Task: estimate the r2SCAN+rVV10//rev-vdW-DF2 result for the (201) surface of HfSi (Pnma) (outer planes as cut: HfSi/Hf/Hf/HfSi at depths of 0.0/0.6/0.7/1.3 Å, axes: 6.9 × 3.8 × 5.2 Å) (remark: not checked against measurements).
Answer: workfunction 4.14 eV

Task: estimate the LC-ωPBE result for an N dangling bond (backed by three Ga) near the interface of Al₂O₃ on Al₀.₂₅Ga₀.₇₅N(0001) (1.0 Å into the Al0.25Ga0.75N from interface 2, the N face, (000-1), of Al0.25Ga0.75N against Al2O3, total charge 0, reaction: N• + H2 → N-H + H) (remark: one path at one site in one model; a doubtful saddle; no saddle lies above both ends; not checked against measurements).
Answer: forward energy barrier 0.00 eV and reverse energy barrier 0.65 eV

Task: estimate the RPBE result for the CsCl-type RuAl(110) / about 10 Å of melt-quenched Ta3SiN2 / CsCl-type RuAl(110) junction (the lowest in energy of 3 small samples, listed from the bottom up, close-packed rows parallel) (remark: the same calculation in r2SCAN missed its lab check; a learned potential made the glass).
Answer: rigid work of separation at the weakest rigid cut 3.64 J m⁻², relaxed separation work at the cut weakest under rigid separation 3.57 J m⁻², rigid work of separation (between the lower RuAl and the Ta3SiN2) 3.88 J/m² and rigid work of separation (between the Ta3SiN2 and the upper RuAl) 3.82 J/m²

Task: estimate the r2SCAN+rVV10 result for ZrO₂ in the polar orthorhombic Pca2_1 structure with Al replacing 6.25% and Sc replacing 6.25% of the cations, charge-balanced by vacancies on 3.12% of the O sites (unstressed, one Zr₂₈Al₂Sc₂O₆₂ special quasi-random structure, single-domain, long axis labelled 1, positive 3 along the polarization relative to the fluorite parent phase) (remark: a more distorted form of the stress-free polar phase is lower).
Answer: clamped-ion piezoelectric constant e33 0.51 C/m², e33 − e33^(0), with e33^(0) the clamped-ion term -2.59 C/m² and clamped-ion elastic stiffness constant c33 429 GPa

Task: estimate the RPBE on rescaled r2SCAN geometries result for a free-standing 0.92 nm thick (111) film of Al (Fm-3m, #225) (thickness of 4 atomic planes) (remark: not checked against measurements).
Answer: excess energy with respect to bulk at 0 K 0.173 eV atom⁻¹ and energy relative to bulk, normalised to the nominal surface area (T = 0 K) 0.77 J m⁻²

Q: What does rev-vdW-DF2 with HSE06 band edges give for a substitutional zirconium dopant (Zr_C) in cubic diamond (C) (using elemental reference phases for the atomic chemical potentials) (remark: not converged with the cell's size; not checked against measurements)?
A: The energy of defect formation with the Fermi level at the gap centre is 13.41 eV and the most stable charge state with the Fermi level at midgap is 0.00 e.

Q: What does r2SCAN with HSE06 band edges give for gold replacing silicon (Au_Si) in GeSi₃ (P-4m2, #115) (chemically ordered alloy, 2g lattice site, coordination shell of 2 Si and 2 Ge with mean radius 2.38 Å, chemical potential limit most favourable to the defect (Au: -0.02 eV, Si: 0 eV, pure elements taken as zero)) (remark: not checked against measurements)?
A: The defect formation energy at the valence band maximum (q = +1) is 1.47 eV, the defect formation energy at the valence band maximum (q = 0) is 1.75 eV, the defect formation energy at the valence band maximum (q = -1) is 2.40 eV and the energy of defect formation with the Fermi level at the gap centre is 1.75 eV.

Task: estimate the ωB97M-V/SMD//B3LYP-D4 with 12 explicit outer waters result for the complexation equilibrium [Cu(H₂O)₆]²⁺ + SO₃²⁻ ⇌ [Cu(SO₃)(H₂O)₃] + 3 H₂O in water (ligand, in any protonation state: sulfite) (remark: this method missed its lab check; the method's mean absolute error on like measurements is 1.8 log units).
Answer: log K for binding at 25 °C 6.7 and standard molar Gibbs energy of reaction at 25 °C -38.0 kJ mol⁻¹

Q: What does harmonic transition-state theory on rev-vdW-DF2 give for the elementary step MoF₆* + SiH₃* → MoF₅* + SiH₃F* on Si-terminated tetragonal MoSi₂(112) (remark: this method missed its lab check on barriers; the saddle is only one stage's, and another may be higher; DFT didn't follow the whole path)?
A: The log10 of the forward rate constant in s⁻¹ at 200 °C, per site at unit coverages is -5.0, the log10 of the forward rate constant in s⁻¹ at 300 °C, per site at unit coverages is -2.0, the log10 of the forward rate constant in s⁻¹ at 400 °C, per site at unit coverages is 0.1 and the log10 kb (s⁻¹ per site, unit coverages) at 300 °C is -2.0.

Q: What does HSE06 give for an added C atom (bonded to 4 C at 1.66 to 1.67 Å; 6.4 Å into the 4H-SiC from the interface at the C face (000-1) of 4H-SiC) at C on Si's site (charge 0; 6.4 Å into the 4H-SiC from the interface at the C face (000-1) of 4H-SiC) in a stack of SiO₂ on the {0001} faces of 4H-SiC (remark: one small model of the interface)?
A: The carbon partial atomic charge (IAO scheme, ground state) is 0.10 e.

Q: What does r2SCAN+rVV10 give for the reaction H* + H* → H2(g) (recombinative desorption) at the two atoms of one dimer (Ge-H and Ge-H) on clean Si(001)-(2×1) apart from the reaction site (surface supercell of 2.36 nm²) (remark: other bonds change too; the surface rearranged as it relaxed)?
A: The TS distance between the two H atoms that become bonded is 1.08 angstrom, the R(Ge-H) in the transition-state geometry, shorter of the two bonds broken is 1.70 angstrom, the TS bond length of the longer of the two Ge–H bonds that are cleaved is 1.98 angstrom and the νi(TS), lower bound is 1162 cm-1.

Q: What does r2SCAN give for interstitial O next to interstitial O in InGaZnO4 (P2/m) (Ga and Zn ordered in rows, charge -2, on the O site with 2 Ga at 1.89 to 1.90 Å and 2 Zn at 1.99 to 2.34 Å)?
A: The Bader effective charge of an individual O atom at a distance of 2.7 Å from the defect center is -1.30 e, the Bader effective charge of an individual Zn atom at a distance of 2.7 Å from the defect center is 1.37 e, the Bader effective charge of an individual O atom at a distance of 2.9 Å from the defect center is -1.31 e, the q_Bader(O) averaged over 2 atoms 3.0 Å from the defect center is -1.29 e, the Bader effective charge of an individual Zn atom at a distance of 3.0 Å from the defect center is 1.35 e and the Bader effective charge of an individual O atom at a distance of 3.1 Å from the defect center is -1.31 e.

Task: estimate the transition-state theory on optB88-vdW//r2SCAN+rVV10 result for the reaction O-H* + Ge2H6 → O-GeH3* + GeH4 on model SiOCH: methylated a-SiO₂, 2.8 Si-CH₃ nm⁻², 1.4 OH nm⁻² (1.45 nm² supercell, gas pressure 10 Pa) (remark: r2SCAN+rVV10 missed its lab check on sticking probabilities; one patch of a glass that a learned potential made; the slab may have a lower form; with estimated vibrations).
Answer: log10 of the net turnover frequency in s⁻¹ at 150 °C, neglecting competing reactions -16.6, log10 of the net turnover frequency in s⁻¹ at 250 °C, neglecting competing reactions -13.3, log10 of the net turnover frequency in s⁻¹ at 350 °C, neglecting competing reactions -11.1 and log10 of the net turnover frequency in s⁻¹ at 450 °C, neglecting competing reactions -9.5

Task: estimate the LAK ΔSCF on r2SCAN geometries result for an In atom (with a share of the trapped electrons; neighbours O at 2.08, 2.15, 2.26 and 2.31 Å; nearest metal In at 2.87 Å; 2.76 Å from the defect) at interstitial H (charge -1; as a hydroxyl; nearest metals Zn at 2.5 Å, Zn at 2.6 Å, Zn at 2.7 Å, In at 2.8 Å and Zn at 3.0 Å) in a-InZnO (In:Zn = 1:1) (remark: not checked against measurements; a learned potential made the glass; it may ionize in a larger cell; metals trap two of the electrons, and in HSE06 such forms are almost never as stable as charge +1; includes a lasting rearrangement of the glass; without the cell's charged background, about 0.2 eV higher per unit of positive charge).
Answer: In 3d XPS binding energy shift vs. the mean over In atoms in the defect-free film -0.90 eV

Q: What does HSE06 ΔSCF give for a Si atom (bonded to 1 H at 1.55 Å, 1 O at 1.73 Å and 3 Si at 2.40 to 2.52 Å; bonded to the added H; 2.0 Å into the Si from the interface) at interstitial H (charge -1; 2.5 Å into the Si from the interface) in a stack of SiO₂ film on the Si(001) substrate in model 2 (remark: atoms' shifts narrowly missed their lab check; one small model of the interface; the frozen core made Si's shifts 12% too large in test molecules)?
A: The XPS binding-energy shift of Si 2p from the same atom's defect-free value is -0.94 eV.

Q: What does PW6B95-D3(BJ)//ωB97X-D3(BJ) give for the reactant complex of the gas-phase reaction MoCl5 + Si(O)(OSiH3)2 → Mo(OSiCl(OSiH3)2)Cl4 (doublet; second reactant: a molecular model of a silanone, which is an Si=O; surface modeled: silica) (remark: not checked against measurements)?
A: The ΔH(298 K) relative to separated reactants is -58.8 kJ mol⁻¹.